DFT results

Sr$_6$SbAs$_2$Br$_3$ in C2/m
functional: optB88-vdW
ΔH$_f$: -1.73 eV atom⁻¹

Ti$_3$Fe$_6$In$_2$Ga in Immm
functional: PET-OMat-S (machine-learned potential)
ΔH$_f$: -0.14 eV atom⁻¹